Computed values

polar orthorhombic HfO₂ containing Zr on 50% of the cation sites in a planar arrangement, adjacent cation planes normal to the b axis being filled in turn, uniform P → −P switching, polar ↔ spacer layer conversion, unstressed Hf₁₆Zr₁₆O₆₄ cell | GGA-PBEsol (remark: not checked against measurements; another path to the same state is lower) | polarization reversal barrier: 97.8 meV per formula unit
nickel-doped ZrO₂ in the polar Pca2_1 phase, Ni on 6.25% of cation sites with compensating V_O on 3.12% of O sites, zero stress, single Zr₃₀Ni₂O₆₂ SQS, homogeneous polarization switching via Pbcm, O ions crossing the cation planes | r²SCAN+rVV10 (remark: not checked against measurements) | polarization reversal barrier: 142.6 meV per formula unit | energy difference between the reversed and initial states at fixed dopant positions: 27.8 meV per formula unit | Ps = ΔP/2 along the c axis: 70.5 μC/cm2
Ce-substituted Pca2₁ HfO₂, 6.25% of cation sites, film orientation (001), -3% biaxial strain, single quasi-random Hf₃₀Ce₂O₆₄ supercell, lowest unconstrained path located for switching 32 formula units | HSE06 on r²SCAN+rVV10 geometries (remark: not checked against measurements; the path passes a structure below both polar states) | polarization reversal barrier: 39.6 meV per formula unit
polar orthorhombic (Pca21) ZrO2 with Nb on 3.12% of the cation sites and N on 1.56% of the anion sites, stress-free, one quasi-random Zr31NbO63N cell, uniform polarization reversal with oxygen crossing the cation planes, through Pbcm | r²SCAN+rVV10 (remark: not checked against measurements) | polarization reversal barrier: 127.4 meV per formula unit | energy difference between the reversed and initial states at fixed dopant positions: 4.6 meV per formula unit | Ps = ΔP/2 along the c axis: 66.1 μC/cm2